KFeS2 (C2/c) was studied in r2SCAN meta-GGA, where its highest phonon frequency ω_max equals 399 1/cm, its zone-center wavenumber ν_LO of the highest longitudinal mode equals 395 1/cm, its DOS-weighted average phonon frequency ω_av equals 188 1/cm, its Debye temperature from the mean lattice vibrational frequency equals 361 K, its widest phononic band gap equals 46 1/cm and its ZPE equals 35.0 meV atom⁻¹.
BiMgMnO6 (P-1) was studied in r2SCAN meta-GGA (remark: may be too low, without LO-TO splitting), where its highest phonon frequency ω_max equals 663 1/cm.
CrAsS3 (Pnma) was studied in r²SCAN+rVV10, where its highest phonon frequency ω_max equals 394 1/cm, its DOS-weighted average phonon frequency ω_av equals 233 1/cm, its Debye temperature from the mean lattice vibrational frequency equals 447 K, its widest phononic band gap equals 0 1/cm, its ZPE equals 43.3 meV atom⁻¹ and its isochoric specific heat capacity (298 K) equals 0.496 J/g·K.
Sm(SeO3)Cl (Pnma) was studied in r2SCAN meta-GGA, where its highest phonon frequency ω_max equals 903 1/cm, its zone-center wavenumber ν_LO of the highest longitudinal mode equals 903 1/cm, its DOS-weighted average phonon frequency ω_av equals 298 1/cm, its Debye temperature from the mean lattice vibrational frequency equals 572 K, its widest phononic band gap equals 106 1/cm and its ZPE equals 55.4 meV atom⁻¹.
Within r2SCAN meta-GGA, Bi12SnO20 (I23) is found to have a highest phonon frequency ω_max of 651 1/cm, a DOS-weighted average phonon frequency ω_av of 262 1/cm, a Debye temperature from the mean lattice vibrational frequency of 503 K, a widest phononic band gap of 44 1/cm, a ZPE of 48.7 meV atom⁻¹ and an isochoric specific heat capacity (298 K) of 0.236 J/g·K.
Within r2SCAN meta-GGA, ordered Mg0.75Zn0.25S (P-43m) is found to have a highest phonon frequency ω_max of 423 1/cm, a zone-center wavenumber ν_LO of the highest longitudinal mode of 423 1/cm, a DOS-weighted average phonon frequency ω_av of 240 1/cm, a Debye temperature from the mean lattice vibrational frequency of 461 K, a widest phononic band gap of 16 1/cm and a ZPE of 44.7 meV atom⁻¹.
CsBa2Br5 (P21/c) was studied in r²SCAN+rVV10, where its highest phonon frequency ω_max equals 159 1/cm, its zone-center wavenumber ν_LO of the highest longitudinal mode equals 159 1/cm, its DOS-weighted average phonon frequency ω_av equals 83 1/cm, its Debye temperature from the mean lattice vibrational frequency equals 158 K, its widest phononic band gap equals 0 1/cm and its ZPE equals 15.4 meV atom⁻¹.
TmNbO4 (C2/c) was studied in r2SCAN meta-GGA, where its highest phonon frequency ω_max equals 847 1/cm, its zone-center wavenumber ν_LO of the highest longitudinal mode equals 846 1/cm, its DOS-weighted average phonon frequency ω_av equals 367 1/cm, its Debye temperature from the mean lattice vibrational frequency equals 704 K, its widest phononic band gap equals 26 1/cm and its ZPE equals 68.2 meV atom⁻¹.
Ag2GaSbS4 (Pmn21) was studied in r2SCAN meta-GGA, where its highest phonon frequency ω_max equals 393 1/cm, its zone-center wavenumber ν_LO of the highest longitudinal mode equals 385 1/cm, its DOS-weighted average phonon frequency ω_av equals 169 1/cm, its Debye temperature from the mean lattice vibrational frequency equals 325 K, its widest phononic band gap equals 22 1/cm and its ZPE equals 31.5 meV atom⁻¹.
La2HfO5 (Cmcm) was studied in r2SCAN meta-GGA, where its highest phonon frequency ω_max equals 719 1/cm, its zone-center wavenumber ν_LO of the highest longitudinal mode equals 719 1/cm, its DOS-weighted average phonon frequency ω_av equals 292 1/cm, its Debye temperature from the mean lattice vibrational frequency equals 560 K, its widest phononic band gap equals 37 1/cm and its ZPE equals 54.3 meV atom⁻¹.
SrTa2O6 (C2/m) was studied in r2SCAN meta-GGA, where its highest phonon frequency ω_max equals 886 1/cm, its zone-center wavenumber ν_LO of the highest longitudinal mode equals 886 1/cm, its DOS-weighted average phonon frequency ω_av equals 360 1/cm, its Debye temperature from the mean lattice vibrational frequency equals 690 K, its widest phononic band gap equals 0 1/cm and its ZPE equals 66.9 meV atom⁻¹.
Within r2SCAN meta-GGA, CaLa2B10O19 (C2) is found to have a highest phonon frequency ω_max of 1519 1/cm, a zone-center wavenumber ν_LO of the highest longitudinal mode of 1519 1/cm, a DOS-weighted average phonon frequency ω_av of 630 1/cm, a Debye temperature from the mean lattice vibrational frequency of 1209 K, a widest phononic band gap of 91 1/cm and a ZPE of 117.2 meV atom⁻¹.